Q: What does rev-vdW-DF2 give for HCOO adsorbed on ethylbenzene-precovered Ru(0001) (1.3 PhEt/nm²) (1.59 nm² cell, PhEt: ethylbenzene) (remark: this method missed its lab check on clean surfaces)?
A: The formation energy relative to H₂O(g), CH₄(g) and H₂(g) is 0.59 eV.

Task: estimate the DD-PBE0 result for interstitial O in amorphous InGaZnO4 of low density (5.53 g/cm³) (at a site where it rests at charge 0 as a peroxide ion, with O bonded to Zn at 1.89 Å, In at 2.10 Å, and O bonded to Ga at 1.88 Å, Zn at 2.13 Å, Fermi level at the conduction band minimum, against ½O2) (remark: a learned potential made the glass; not checked against measurements, and a related check on crystals missed; a single hole may be bound too weakly; one site in one model; includes a lasting rearrangement of the glass).
Answer: formation energy in charge state -1 0.09 eV